Calculated properties

LAK on r2SCAN geometries predicts that an O atom (bonded to 2 Ga and 1 Zn; 2.72 Å from the defect) at interstitial H (charge -1; as H on metal; nearest metals Zn at 1.6 Å, Ga at 1.7 Å, Ga at 3.2 Å, Ga at 3.5 Å and Zn at 3.6 Å) in amorphous In-Ga-Zn oxide (In:Ga:Zn = 2:3:1) (remark: such values missed their lab check; a learned potential made the glass; usually not the lowest form at this charge) has an oxygen-17 quadrupolar coupling C_Q of 3.99 MHz.
DFT-r2SCAN gives an O atom (bonded to 2 Ga and 1 Zn; 3.67 Å from the defect) at interstitial H (charge +1; as a hydroxyl; nearest metals Ga at 2.4 Å, Zn at 2.5 Å, Ga at 2.8 Å, Zn at 2.9 Å and Ga at 3.1 Å) in amorphous InGaZnO_x (In/Ga/Zn molar ratio 3/2/1) (remark: such values missed their lab check; a learned potential made the glass) an oxygen-17 quadrupolar coupling C_Q of 5.49 MHz and a quadrupolar asymmetry parameter ηQ of 0.53.
HSE06 on r2SCAN geometries predicts that an O atom (bonded to 1 In and 2 Ga; 2.38 Å from the defect) at an O vacancy holding one H (charge -1; as H on metal; the missing O was bonded to 3 Ga; nearest metals Ga at 1.6 Å, Ga at 1.8 Å, Ga at 2.5 Å, Ga at 3.4 Å and Ga at 3.6 Å) in amorphous In-Ga oxide (In:Ga = 1:5) (remark: such values missed their lab check; a learned potential made the glass; metals trap two of the electrons, and in HSE06 such forms are almost never as stable as charge +1; the sign means little, as η is near 1) has an oxygen-17 quadrupolar coupling C_Q of 4.78 MHz.
HSE06 on r2SCAN geometries predicts that an O atom (bonded to 2 Ga and 1 Zn; 3.57 Å from the defect) at interstitial H (charge -1; as H on metal; nearest metals Ga at 1.7 Å, Zn at 1.7 Å, Ga at 3.0 Å, Ga at 3.1 Å and Ga at 3.2 Å) in amorphous gallium zinc oxide with an atomic Ga:Zn ratio of 5:1 (remark: such values missed their lab check; a learned potential made the glass; usually not the lowest form at this charge; includes a lasting rearrangement of the glass) has an oxygen-17 quadrupolar coupling C_Q of 4.55 MHz.
LAK on r2SCAN geometries predicts that an O atom (bonded to 2 In and 2 Ga; 3.05 Å from the defect) at an O vacancy (charge 0; the missing O was bonded to 3 Ga; nearest metals Ga at 1.5 Å, Ga at 1.6 Å, Ga at 2.4 Å, In at 3.4 Å and Ga at 3.4 Å) in amorphous indium gallium oxide with an atomic In:Ga ratio of 1:1 (remark: such values missed their lab check; a learned potential made the glass) has an oxygen-17 quadrupolar coupling C_Q of 2.80 MHz.
LAK on r2SCAN geometries predicts that an O atom (bonded to 1 Ga and 3 Zn; to 1 Ga and 2 Zn without the defect; 3.25 Å from the defect) at an O vacancy with one H 2.2 Å away (charge -1; as H on metal; the missing O was bonded to 2 Ga and 2 Zn; the metals nearest to the vacant site are Ga at 1.4 Å, Ga at 1.6 Å, Zn at 2.1 Å, Zn at 2.6 Å and Zn at 2.7 Å) in amorphous gallium zinc oxide with an atomic Ga:Zn ratio of 1:1 (remark: such values missed their lab check; a learned potential made the glass; metals trap two of the electrons) has an oxygen-17 quadrupolar coupling C_Q of 2.86 MHz.
HSE06 on r2SCAN geometries predicts that an O atom (bonded to 2 In and 1 Ga; 3.25 Å from the defect) at an O vacancy holding one H (charge -1; as H on metal; the missing O was bonded to 2 In and 1 Ga; nearest metals In at 1.9 Å, In at 2.0 Å, Ga at 2.8 Å, In at 3.4 Å and In at 3.4 Å) in amorphous indium gallium oxide with an atomic In:Ga ratio of 2:1 (remark: such values missed their lab check; a learned potential made the glass; it may ionize in a larger cell; metals trap two of the electrons, and in HSE06 such forms are almost never as stable as charge +1; includes a lasting rearrangement of the glass) has an oxygen-17 quadrupolar coupling C_Q of 4.83 MHz.
HSE06 on r2SCAN geometries gives an O atom (of a hydroxyl; neighbours Ga at 1.88 Å (which has 4 O), In at 2.23 Å (6 O); H at 0.992 Å; 0.99 Å from the defect) at interstitial H (charge +1; as a hydroxyl; nearest metals Ga at 2.5 Å, Ga at 2.5 Å, In at 2.8 Å, In at 2.8 Å and Ga at 3.2 Å) in amorphous InGaZnO4 (remark: such values missed their lab check; a learned potential made the glass; includes a lasting rearrangement of the glass) an oxygen-17 quadrupolar coupling C_Q of 6.69 MHz and a quadrupolar asymmetry parameter ηQ of 0.48.
r2SCAN with semicore states predicts that an O atom (bonded to 1 Ga and 2 Zn at 1.79 to 2.00 Å) in amorphous gallium zinc oxide with an atomic Ga:Zn ratio of 2:1 (defect-free, quenched sample 3) (remark: such values missed their lab check; a learned potential made the glass; the sign means little, as η is near 1) has an oxygen-17 quadrupolar coupling C_Q of -4.51 MHz.
HSE06 on r2SCAN geometries predicts that an O atom (bonded to 1 In and 2 Ga; 3.86 Å from the defect) at interstitial H (charge -1; as H on metal; nearest metals Ga at 1.8 Å, In at 1.9 Å, Ga at 2.8 Å, Ga at 3.0 Å and Zn at 3.2 Å) in amorphous In-Ga-Zn oxide (In:Ga:Zn = 1:4:1) (remark: such values missed their lab check; a learned potential made the glass; usually not the lowest form at this charge) has an oxygen-17 quadrupolar coupling C_Q of 6.53 MHz.
DFT-r2SCAN gives an O atom (bonded to 3 In and 1 Ga; to 1 In and 2 Ga without the defect; 1.79 Å from the defect) at an O vacancy (charge +2; the missing O was bonded to 2 In and 1 Ga; nearest metals Ga at 2.3 Å, In at 2.5 Å, In at 2.5 Å, Ga at 2.6 Å and In at 2.9 Å) in amorphous indium gallium oxide with an atomic In:Ga ratio of 3:1 (remark: such values missed their lab check; a learned potential made the glass) an oxygen-17 quadrupolar coupling C_Q of 3.24 MHz and a quadrupolar asymmetry parameter ηQ of 0.84.
LAK on r2SCAN geometries gives an O atom (bonded to 4 Zn at 1.96 to 2.13 Å) in amorphous gallium zinc oxide with an atomic Ga:Zn ratio of 1:5 (defect-free, quenched sample 4) (remark: such values missed their lab check; a learned potential made the glass) an oxygen-17 quadrupolar coupling C_Q of 2.01 MHz.
HSE06 on r2SCAN geometries predicts that an O atom (bonded to 1 In and 3 Zn; 2.63 Å from the defect) at an O vacancy holding two H (charge 0; as two H on metals; the missing O was bonded to 3 In and 1 Zn; nearest metals In at 2.0 Å, In at 2.1 Å, Zn at 2.5 Å, In at 2.6 Å and Zn at 3.2 Å) in amorphous In-Ga-Zn oxide (In:Ga:Zn = 2:1:3) (remark: such values missed their lab check; a learned potential made the glass) has an oxygen-17 quadrupolar coupling C_Q of 2.21 MHz.
DFT-r2SCAN gives an O atom (bonded to 1 In and 2 Ga; to 1 In, 2 Ga and 1 Zn without the defect; 1.79 Å from the defect) at interstitial H (charge +1; as a hydroxyl; nearest metals Zn at 2.3 Å, Zn at 2.4 Å, Ga at 2.8 Å, Zn at 3.1 Å and Ga at 3.2 Å) in amorphous InGaZnO_x (In/Ga/Zn molar ratio 1/1/2) (remark: such values missed their lab check; a learned potential made the glass; the sign means little, as η is near 1) an oxygen-17 quadrupolar coupling C_Q of -2.77 MHz and a quadrupolar asymmetry parameter ηQ of 0.92.
r2SCAN with semicore states gives an O atom (bonded to 1 In and 3 Zn at 1.97 to 2.13 Å) in amorphous indium zinc oxide with an atomic In:Zn ratio of 1:3 (defect-free, quenched sample 6) (remark: such values missed their lab check; a learned potential made the glass) an oxygen-17 quadrupolar coupling C_Q of 2.09 MHz.
LAK on r2SCAN geometries gives an O atom (bonded to 2 In and 2 Zn; 3.65 Å from the defect) at interstitial H (charge +1; as a hydroxyl; nearest metals Zn at 2.3 Å, Zn at 2.4 Å, Zn at 2.6 Å, In at 2.8 Å and Zn at 3.0 Å) in amorphous InGaZnO_x (In/Ga/Zn molar ratio 5/1/3) (remark: such values missed their lab check; a learned potential made the glass) an oxygen-17 quadrupolar coupling C_Q of 4.23 MHz.
r2SCAN with semicore states gives an O atom (bonded to 1 In and 2 Ga at 1.80 to 2.39 Å) in amorphous indium gallium oxide with an atomic In:Ga ratio of 1:2 (defect-free, quenched sample 6) (remark: such values missed their lab check; a learned potential made the glass) an oxygen-17 quadrupolar coupling C_Q of 5.00 MHz.
LAK on r2SCAN geometries gives an O atom (bonded to 3 In at 2.04 to 2.09 Å) in amorphous In-Zn oxide (In:Zn = 5:1) (defect-free, quenched sample 5) (remark: such values missed their lab check; a learned potential made the glass) an oxygen-17 quadrupolar coupling C_Q of 4.80 MHz.
HSE06 on r2SCAN geometries predicts that an O atom (bonded to 2 In and 2 Zn; 3.67 Å from the defect) at an O vacancy (charge +2; the missing O was bonded to 1 In and 3 Zn; nearest metals In at 1.9 Å, Zn at 2.2 Å, Zn at 2.6 Å, Zn at 3.0 Å and Zn at 3.3 Å) in amorphous indium zinc oxide with an atomic In:Zn ratio of 1:1 (remark: such values missed their lab check; a learned potential made the glass; includes a lasting rearrangement of the glass) has an oxygen-17 quadrupolar coupling C_Q of -3.91 MHz.
LAK on r2SCAN geometries predicts that an O atom (of a hydroxyl; neighbours Ga at 1.87 Å (which has 4 O), Ga at 2.22 Å (5 O); H at 0.969 Å; 0.97 Å from the defect) at interstitial H (charge +1; as a hydroxyl; nearest metals Ga at 2.4 Å, Ga at 2.7 Å, Ga at 3.1 Å, Ga at 3.3 Å and Ga at 3.3 Å) in amorphous Ga2O3 (remark: such values missed their lab check; a learned potential made the glass; the sign means little, as η is near 1) has an oxygen-17 quadrupolar coupling C_Q of -6.90 MHz and a quadrupolar asymmetry parameter ηQ of 0.93.
LAK on r2SCAN geometries gives an O atom (bonded to 4 Zn; 3.55 Å from the defect) at interstitial H (charge +1; as a hydroxyl; nearest metals Zn at 2.2 Å, Zn at 2.4 Å, Zn at 2.5 Å, Zn at 2.6 Å and Zn at 3.0 Å) in amorphous indium zinc oxide with an atomic In:Zn ratio of 1:5 (remark: such values missed their lab check; a learned potential made the glass; includes a lasting rearrangement of the glass) an oxygen-17 quadrupolar coupling C_Q of 1.96 MHz.
LAK on r2SCAN geometries gives an O atom (bonded to 4 Zn at 1.92 to 2.14 Å) in amorphous indium zinc oxide with an atomic In:Zn ratio of 1:2 (defect-free, quenched sample 7) (remark: such values missed their lab check; a learned potential made the glass; the sign means little, as η is near 1) an oxygen-17 quadrupolar coupling C_Q of -2.23 MHz.
LAK on r2SCAN geometries predicts that an O atom (bonded to 2 In and 2 Zn at 2.01 to 2.19 Å) in amorphous InGaZnO_x (In/Ga/Zn molar ratio 10/1/1) (defect-free, quenched sample 5) (remark: such values missed their lab check; a learned potential made the glass) has an oxygen-17 quadrupolar coupling C_Q of -3.08 MHz.
HSE06 on r2SCAN geometries gives an O atom (bonded to 4 Zn; 2.80 Å from the defect) at an O vacancy (charge 0; the missing O was bonded to 1 Ga and 3 Zn; nearest metals Zn at 1.4 Å, Zn at 1.8 Å, Zn at 1.8 Å, Ga at 3.2 Å and Zn at 3.2 Å) in amorphous Ga-Zn oxide (Ga:Zn = 1:2) (remark: such values missed their lab check; a learned potential made the glass; includes a lasting rearrangement of the glass) an oxygen-17 quadrupolar coupling C_Q of 1.72 MHz.
r2SCAN with semicore states gives an O atom (bonded to 1 In, 1 Ga and 2 Zn at 1.90 to 2.42 Å) in amorphous InGaZnO_x (In/Ga/Zn molar ratio 2/1/2) (defect-free, quenched sample 7) (remark: such values missed their lab check; a learned potential made the glass) an oxygen-17 quadrupolar coupling C_Q of -1.78 MHz.
LAK on r2SCAN geometries predicts that an O atom (bonded to 3 In; 2.47 Å from the defect) at an O vacancy (charge 0; the missing O was bonded to 3 In and 1 Ga; nearest metals In at 1.5 Å, Ga at 1.8 Å, In at 2.3 Å, In at 2.4 Å and Zn at 3.0 Å) in amorphous InGaZnO_x (In/Ga/Zn molar ratio 3/1/2) (remark: such values missed their lab check; a learned potential made the glass; it may ionize in a larger cell) has an oxygen-17 quadrupolar coupling C_Q of 3.66 MHz.
DFT-r2SCAN predicts that an O atom (bonded to 1 Ga and 3 Zn; 2.43 Å from the defect) at an O vacancy with one H 4.2 Å away (charge -1; as H on metal; the missing O was bonded to 1 In and 3 Zn; the metals nearest to the vacant site are Ga at 1.5 Å, In at 1.8 Å, Zn at 2.5 Å, Zn at 2.6 Å and Zn at 3.3 Å) in amorphous InGaZnO_x (In/Ga/Zn molar ratio 1/1/4) (remark: such values missed their lab check; a learned potential made the glass; metals trap two of the electrons, and in HSE06 such forms are almost never as stable as charge +1) has an oxygen-17 quadrupolar coupling C_Q of 1.21 MHz and a quadrupolar asymmetry parameter ηQ of 0.53.
LAK on r2SCAN geometries gives an O atom (neighbours In at 2.11 Å (which has 6 O), In at 2.13 Å (6 O), In at 2.20 Å (5 O), In at 2.35 Å (6 O); 2.3 Å from the defect) at an O vacancy (charge +2; the missing O was bonded to 4 In; nearest metals In at 2.1 Å, In at 2.3 Å, In at 2.6 Å, In at 2.7 Å and In at 3.3 Å) in amorphous In2O3 (remark: such values missed their lab check; a learned potential made the glass) an oxygen-17 quadrupolar coupling C_Q of 0.52 MHz and a quadrupolar asymmetry parameter ηQ of 0.79.
HSE06 on r2SCAN geometries predicts that an O atom (bonded to 4 Zn; 3.98 Å from the defect) at an O vacancy holding one H (charge +1; as H on metal; the missing O was bonded to 1 Ga and 2 Zn; nearest metals Zn at 1.8 Å, Ga at 1.8 Å, Ga at 2.8 Å, Zn at 2.9 Å and Zn at 3.4 Å) in amorphous InGaZnO_x (In/Ga/Zn molar ratio 1/3/6) (remark: such values missed their lab check; a learned potential made the glass) has an oxygen-17 quadrupolar coupling C_Q of 2.82 MHz.
HSE06 on r2SCAN geometries gives an O atom (neighbours In at 2.11 Å (which has 5 O), In at 2.13 Å (6 O), In at 2.24 Å (5 O), In at 2.45 Å (7 O); 2.63 Å from the defect) at interstitial H (charge -1; as H on metal; nearest metals Zn at 1.6 Å, In at 2.0 Å, In at 2.7 Å, Ga at 3.1 Å and In at 3.4 Å) in amorphous InGaZnO_x (In/Ga/Zn molar ratio 3/1/1) (remark: such values missed their lab check; a learned potential made the glass; usually not the lowest form at this charge) an oxygen-17 quadrupolar coupling C_Q of 3.06 MHz and a quadrupolar asymmetry parameter ηQ of 0.67.
LAK on r2SCAN geometries predicts that an O atom (bonded to 2 Ga and 1 Zn; 2.61 Å from the defect) at interstitial H (charge -1; as a hydroxyl; nearest metals Ga at 2.3 Å, Zn at 2.4 Å, Zn at 2.7 Å, In at 2.8 Å and Ga at 2.8 Å) in amorphous In-Ga-Zn oxide (In:Ga:Zn = 1:3:2) (remark: such values missed their lab check; a learned potential made the glass; metals trap two of the electrons, and in HSE06 such forms are almost never as stable as charge +1; includes a lasting rearrangement of the glass) has an oxygen-17 quadrupolar coupling C_Q of 4.06 MHz.
r2SCAN with semicore states predicts that an O atom (bonded to 2 In, 1 Ga and 1 Zn at 1.89 to 2.32 Å) in amorphous InGaZnO_x (In/Ga/Zn molar ratio 1/2/1) (defect-free, quenched sample 7) (remark: such values missed their lab check; a learned potential made the glass) has an oxygen-17 quadrupolar coupling C_Q of 2.82 MHz.